crystal & symmetry & system & method & remark & result \\
\hline
an O vacancy with added 2 H near the interface of amorphous Al2O3 on amorphous SiO2 & - & 2.1 Å into the amorphous Al2O3 from interface 1 & TASK & one site in one model; shallow levels aren't counted; the passivant doesn't stay bonded at the defect & stable charge with the Fermi level at the VBM of amorphous Al2O3 4 e; stable charge with the Fermi level at the CBM of amorphous Al2O3 0.00 e \\
SiC & P6$_3$mc & 30° Shockley partial dislocation on the basal plane, 4H polytype, Burgers vector 1/3⟨1-100⟩, line along ⟨11-20⟩, glide plane (0001), core structure: shuffle set, without the glide set's core column, dipole array with cores 17 Å apart & HSE06 on r2SCAN geometries & not checked against measurements; the cell has little or no gap, so it may not be converged & line energy (core, elastic and stacking fault parts, mean of the C and Si cores) 1.953 eV/Å \\
NH$_2$/NH-terminated amorphous Si$_3$N$_4$ (4.3 NH$_2$/nm², 4.3 NH/nm²) & - & reaction N-[C3H7Cl2Si]* + HfCp(NMe2)3 → N-Hf(C5H5)(NMe2)2* + [C3H7Cl2Si]NMe2 (HfCp(NMe2)3 = (cyclopentadienyl)tris(dimethylamido)hafnium) at a full inhibitor layer of trichloro(propyl)silane (bound by Si(nPr)Cl3 + H* → SiC3H7Cl2* + HCl; 2.6 per nm²), 1.16 nm² surface unit cell, gas-phase pressure of 10 Pa & transition-state theory on optB88-vdW//r2SCAN+rVV10 & not checked against measurements; from a constrained structure, not a true saddle; its edge-sharing tetrahedra may be unusually reactive; one patch of a glass that a learned potential made; the final products' energy is unknown; the slab has a lower form; with estimated vibrations & log10 of the net rate per site in s⁻¹, ignoring competing reactions (150 °C) -78.8; log10 of the net rate per site in s⁻¹, ignoring competing reactions (250 °C) -64.6; log10 of the net rate per site in s⁻¹, ignoring competing reactions (350 °C) -54.9 \\
P42/nmc tetragonal HfO$_2$:(Y,F), Y on 6.25% of cation sites, F on 3.12% of anion sites & - & fully relaxed, single Hf$_{30}$Y$_2$O$_{62}$F$_2$ SQS & r2SCAN+rVV10 & not checked against measurements; the tetragonal cell is distorted, and is tetragonal only on average; the cell is held, and may deform if free; the atoms moved further after the cell was relaxed, which leaves some stress & mean optical permittivity 4.63 \\
bare cobalt(0001) & - & reaction Hf(NMe2)4 → C8H23HfN4* + H* (by C-H scission; Hf(NMe2)4 = tetrakis(dimethylamido)hafnium) at a full inhibitor layer of 3-hexyne (bound by hexyne → C6H9* + ½ H2; 3.4 per nm²), 1.47 nm² surface unit cell, gas-phase pressure of 10 Pa & transition-state theory on r2SCAN+rVV10 & not checked against measurements; a higher saddle may lie on the way; a product has no bond to the surface, and might desorb; assumes that the H is carried off; with estimated vibrations & log10 of the net rate per site in s⁻¹, ignoring competing reactions (150 °C) -23.8; log10 of the net rate per site in s⁻¹, ignoring competing reactions (250 °C) -20.3; log10 of the net rate per site in s⁻¹, ignoring competing reactions (350 °C) -17.8 \\
Ni-doped polar orthorhombic ZrO$_2$ (Pca2₁) with Ni on 3.12% of cation sites and charge-compensating vacancies on 1.56% of O sites & - & unstressed, one Zr$_{31}$NiO$_{63}$ SQS, uniform polarization inversion, polar → tetragonal → reversed polar & r2SCAN+rVV10 & - & volume per cation site (at the transition state) 33.89 Å³; calculated band gap (at the transition state) 2.31 eV \\
amorphous In-Zn oxide (In:Zn = 1:3) & - & O atom (bonded to 2 In and 2 Zn; 3.46 Å from the defect) at an O vacancy (charge +2; the missing O was bonded to 4 Zn; nearest metals Zn at 2.4 Å, Zn at 2.5 Å, Zn at 2.6 Å, Zn at 2.6 Å and Zn at 3.3 Å) & r2SCAN meta-GGA & such values missed their lab check; a learned potential made the glass; includes a lasting rearrangement of the glass & quadrupole coupling C_Q of ¹⁷O -2.13 MHz; field-gradient asymmetry η 0.62 \\
the gas-phase dissociative ionization e⁻ + InMe(nPr) → In(nPr) + CH3⁺ + 2 e⁻ & - & - & B2GP-PLYP-D3(BJ)//ωB97X-D3(BJ) & not checked against measurements & thermochemical threshold energy at 0 K 10.82 eV \\